Simulation summary

HISS predicts that the (0001) surface plane of hexagonal Mg4In3 [P63/m, hexagonal] (10.6-Å-thick slab) (remark: doubtful) has a density of states within about 0.2 eV of the Fermi level of 0.251 states/eV per atom.
DFT-PBEsol gives tetragonal TaPt8 [I4/mmm, tetragonal] a density of states within about 0.2 eV of the Fermi level of 0.855 states/eV per atom, a shear modulus (Hill average) of 99.53 GPa, a Young's modulus (Hill average) of 267.7 GPa, an elastic constant C11 of 422.0 GPa, an elastic constant C12 of 194.6 GPa and an elastic constant C13 of 242.2 GPa.